Calculated properties

BSE on r2SCAN gives GaSO3Cl2F (space group P-1) (element: F) a depth of the F K edge's first peak under the conduction band by the Bethe-Salpeter equation of 3.9 eV and a linear dichroism of the F K edge of 10.03 Mb.

BSE on r2SCAN predicts that cubic NF3 (nitrogen trifluoride) (space group Fd-3) (element: F) has a depth of the F K edge's first peak under the conduction band by the Bethe-Salpeter equation of 9.2 eV and a linear dichroism of the F K edge of 0.00 Mb.